First-principles data

| Formula | Space group | System | Functional | Remark | Result |
|---|---|---|---|---|---|
| MnCd3O4 | Pmmm | - | WC | not the ground state | electronic density of states near the Fermi level (within about 0.2 eV) 0.150 states/eV per atom; spin polarization near E_F 85.11 %; maximum spin magnetic moment on a single atom 4.336 Bohr magnetons |
| L12 Ir₃V | - | at 6 GPa | HSE12+SOC | - | electronic density of states near the Fermi level (within about 0.2 eV) 0.300 states/eV per atom; mean carrier speed at the Fermi energy 6.776 10⁵ m/s |
| tetragonal CdY₄La | No. 123 | - | DFT (LDA) | - | electronic density of states near the Fermi level (within about 0.2 eV) 1.440 states/eV per atom |
| AlTa₂C MAX phase | No. 194 | - | rMS-RPBEl | - | electronic density of states near the Fermi level (within about 0.2 eV) 0.339 states/eV per atom |
| tetragonal In₃MgBa | No. 119 | +0.5% biaxial strain in the (001) plane | r²SCAN+D3(BJ)-ATM+SOC | - | electronic density of states near the Fermi level (within about 0.2 eV) 0.312 states/eV per atom; strain energy per atom 0.402 meV/atom; average in-plane stress (σ_xx + σ_yy)/2 (tensile > 0) 0.394 GPa |
| InSe | F-43m | - | PBEsol+D3 | - | electronic density of states near the Fermi level (within about 0.2 eV) 0.558 states/eV per atom; mean carrier speed at the Fermi energy 5.051 10⁵ m/s |
| Pd2NiAl3 | P4/mmm | - | DFT-PBEsol | - | electronic density of states near the Fermi level (within about 0.2 eV) 0.361 states/eV per atom; isotropically averaged Drude plasma energy 7.189 eV; free-carrier plasma energy in the ab plane 7.404 eV; unscreened plasma frequency along c 6.740 eV; (ρλ)_avg over directions 8.524 10⁻¹⁶ Ω m²; ρλ figure of merit for basal-plane transport 7.962 10⁻¹⁶ Ω m² |
| tetragonal BaZn₂GeGa | No. 107 | - | LDA (VWN) | - | electronic density of states near the Fermi level (within about 0.2 eV) 0.325 states/eV per atom |
| ScCu5S | P4/mmm | on the lattice of ScPd5S | DFT (r2SCAN) | - | electronic density of states near the Fermi level (within about 0.2 eV) 0.493 states/eV per atom |
| NaZr2BiTe2 | R-3m | at 1.5 GPa | DFT-PBEsol | - | electronic density of states near the Fermi level (within about 0.2 eV) 0.411 states/eV per atom |
| tetragonal CuAgZr₂ | No. 99 | - | DFT-PBEsol | - | electronic density of states near the Fermi level (within about 0.2 eV) 0.575 states/eV per atom; mean carrier speed at the Fermi energy 4.807 10⁵ m/s; Voigt–Reuss–Hill shear modulus 52.00 GPa; VRH-averaged elastic modulus E 136.9 GPa; single-crystal elastic constant C11 169.7 GPa; single-crystal elastic constant C12 93.39 GPa |
| cubic Nb₃Zr | No. 225 | - | OFR2 | - | electronic density of states near the Fermi level (within about 0.2 eV) 1.670 states/eV per atom; mean carrier speed at the Fermi energy 4.444 10⁵ m/s |
| orthorhombic CuMgTe₂ | No. 38 | on the lattice of MgAgTe2 | hybrid DFT (HSE06) | doubtful: it relaxed to a cell whose proportions differ from the given one's by over 8% | electronic density of states near the Fermi level (within about 0.2 eV) 0.348 states/eV per atom; mean carrier speed at the Fermi energy 6.557 10⁵ m/s |
| tetragonal InRh₂Fe | No. 123 | - | N12 | - | electronic density of states near the Fermi level (within about 0.2 eV) 0.878 states/eV per atom; mean carrier speed at the Fermi energy 2.214 10⁵ m/s; spin polarization near E_F -73.85 %; Voigt–Reuss–Hill shear modulus 53.00 GPa; VRH-averaged elastic modulus E 145.0 GPa; single-crystal elastic constant C11 210.8 GPa |
| tetragonal In₂Ag₄La | No. 139 | - | r²SCAN+SOC | - | electronic density of states near the Fermi level (within about 0.2 eV) 0.369 states/eV per atom |
| tetragonal Ga₂PdHf | No. 123 | - | DFT (LDA) | - | electronic density of states near the Fermi level (within about 0.2 eV) 0.430 states/eV per atom; mean carrier speed at the Fermi energy 6.585 10⁵ m/s |
| tetragonal In₂Rh₃Ti | No. 123 | - | HSE12s | - | electronic density of states near the Fermi level (within about 0.2 eV) 0.293 states/eV per atom |
| V3Al4 | Immm | - | AM05 | - | electronic density of states near the Fermi level (within about 0.2 eV) 0.797 states/eV per atom |
| rock-salt scandium monoselenide | No. 225 | - | vdW-DF-cx | - | electronic density of states near the Fermi level (within about 0.2 eV) 0.610 states/eV per atom; mean carrier speed at the Fermi energy 6.520 10⁵ m/s; E − E(P63/mmc) 36.30 meV/atom |
| CaAg4P2 | Cmmm | -0.8% biaxial strain in the (001) plane | DFT (r2SCAN) | - | electronic density of states near the Fermi level (within about 0.2 eV) 0.236 states/eV per atom; strain energy per atom 0.935 meV/atom; average in-plane stress (σ_xx + σ_yy)/2 (tensile > 0) -1.075 GPa |
| ZrRhPdPt | Pmmm | - | BEEF-vdW | - | electronic density of states near the Fermi level (within about 0.2 eV) 0.825 states/eV per atom; mean carrier speed at the Fermi energy 3.161 10⁵ m/s; Voigt–Reuss–Hill shear modulus 91.77 GPa; VRH-averaged elastic modulus E 236.7 GPa; polycrystalline Poisson's ratio ν (Hill average) 0.290; v_L (polycrystal) 4.960 km s⁻¹ |
| AgCu2I4 | P-42m | +2.4% biaxial strain in the (001) plane | PBEsol+D3(BJ) | doubtful: the average over energy may be far from the value at the Fermi level itself, and can even change the other way | electronic density of states near the Fermi level (within about 0.2 eV) 0.860 states/eV per atom |
| tetragonal Ga₅FeLa | No. 123 | - | r²SCAN+rVV10 | not the ground state; doubtful | electronic density of states near the Fermi level (within about 0.2 eV) 0.471 states/eV per atom |
| monoclinic molybdenum diphosphide (MoP₂) | No. 12 | - | DFT-PBEsol | - | electronic density of states near the Fermi level (within about 0.2 eV) 0.223 states/eV per atom; Voigt–Reuss–Hill shear modulus 126.5 GPa; VRH-averaged elastic modulus E 312.2 GPa; isotropically averaged Drude plasma energy 2.547 eV; (ρλ)_avg over directions 33.28 10⁻¹⁶ Ω m²; polycrystalline Poisson's ratio ν (Hill average) 0.234 |